Calculated properties

We ran r2SCAN-D4//ωB97X-D3(BJ) on the gas-phase dissociative electron attachment e⁻ + GaMe(OSiMe3) → GaMe + OSiMe3⁻ (remark: not checked against measurements) and found that its thermochemical onset at 0 K is 0.38 eV.
We ran r2SCAN-D4//ωB97X-D3(BJ) on the gas-phase dissociative ionization e⁻ + WO2(OiPr)2 → WO2(OiPr) + OiPr⁺ (rearranged) + 2 e⁻ (remark: not checked against measurements) and found that its thermochemical onset at 0 K is 10.40 eV.
When the gas-phase dissociative ionization e⁻ + PCl2(OiPr) → PCl(OiPr) + Cl⁺ + 2 e⁻ is calculated with r2SCAN-D4//ωB97X-D3(BJ) (remark: not checked against measurements), the thermochemical onset at 0 K is 16.57 eV.
We ran r2SCAN-D4//ωB97X-D3(BJ) on the gas-phase dissociative ionization e⁻ + MoCpCl(CO) → MoCl(CO) + Cp⁺ + 2 e⁻ (remark: not checked against measurements) and found that its thermochemical onset at 0 K is 11.88 eV.
We ran PBE0-D3(BJ)//ωB97X-D3(BJ) on the gas-phase dissociative electron attachment e⁻ + SnMe(OMe)2 → Sn(OMe)2⁻ + CH3 (remark: not checked against measurements) and found that its thermochemical onset at 0 K is 0.09 eV.
When the gas-phase ion-pair formation e⁻ + GeCl3(OtBu) → GeCl2(OtBu)⁺ + Cl⁻ + e⁻ is calculated with PBE0-D3(BJ)//ωB97X-D3(BJ) (remark: not checked against measurements), the thermochemical onset at 0 K is 7.99 eV.
We ran PBE0-D3(BJ)//ωB97X-D3(BJ) on the gas-phase dissociative electron attachment e⁻ + GeMe2Br → GeMeBr + CH3⁻ (remark: not checked against measurements) and found that its thermochemical onset at 0 K is 1.85 eV.
We ran B2GP-PLYP-D3(BJ)//ωB97X-D3(BJ) on the gas-phase electron–SbCl3(OH2) collision process yielding the SbCl2(OH2)⁺ fragment ion, a neutral Cl atom and 2 free electrons (remark: not checked against measurements) and found that its thermochemical onset at 0 K is 10.51 eV.